W2Mo4RuIr (Pmmm) / PBEsol / enthalpy of formation: -0.01 eV atom⁻¹
Sc2Ni3Sn2 (R3m), V_Ni⁰ center (11-fold site), 28-atom cell / r2SCAN / electronic density of states near the Fermi level (within about 0.4 eV): 0.623 states/eV per atom
Sr2CrNbO6 (Fm-3m) / PBEsol (remark: not the ground state) / enthalpy of formation: -2.87 eV atom⁻¹
VMo6 (R-3m), neutral vanadium antisite on the Mo site (next to 8 Mo), 28-atom cell, Mo-rich / r2SCAN / ΔEf: 0.16 eV
LaPdAl11 (P-1) / LDA / electronic density of states near the Fermi level (within about 0.4 eV): 0.434 states/eV per atom
Fe3Al2B2 (Cmmm) / r2SCAN / K0: 172 GPa
NiSiP2 (P3m1), (11-20) surface, 6.9 Å film / PBEsol+DMFT / theoretical bandgap energy: 0.00 eV
NbNi3 (P63/mmc), (10-10) surface, 8.8 Å film / LDA / work function Φ: 4.43 eV
Nb4B2SnAs (P-6m2), Nb-site vanadium (site 1 of 2), 1 in 16 / BEEF-vdW / electronic density of states near the Fermi level (within about 0.4 eV): 0.374 states/eV per atom
MnFeB3 (Cmcm), (001) surface, 8.8 Å film / HSE06 / theoretical bandgap energy: 0.00 eV
chalcopyrite CuAlSe2 (I-42d), Pd substituting for Cu, 1 in 16 / vdW-DF-C09 (remark: doubtful: it includes the strain energy of another functional's geometry) / ΔE_sub: 0.96 eV
La2Zn3GaGe4 (C222), K_La center, 1 in 6 / PBEsol / electronic density of states near the Fermi level (within about 0.4 eV): 0.306 states/eV per atom